Simulation summary

Formula  Space group  Functional  Calculated bandgap [eV]
NH4PCl4  P21  PBE+D3  3.6
Fe5Co2Ga  P4/mmm  r2SCAN meta-GGA  0.0
rhombohedral Y$_{2}$Te$_{2}$S  R$\bar{3}$m  HSE06 hybrid DFT  1.1
cubic KSr$_{3}$GeCl$_{3}$  Pm$\bar{3}$m  DD-r2SCANH with spin-orbit coupling  0.6
LiSiBO4  P3121  r2SCAN meta-GGA  6.7
rhombohedral Mg$_{3}$CoO$_{4}$  R$\bar{3}$m  r2SCAN+U  2.9
monoclinic Bi$_{2}$NiFeO$_{6}$  Pc  r2SCAN+U  0.2
monoclinic NaBi$_{3}$O$_{6}$  C2/m  HSE06 hybrid DFT  2.5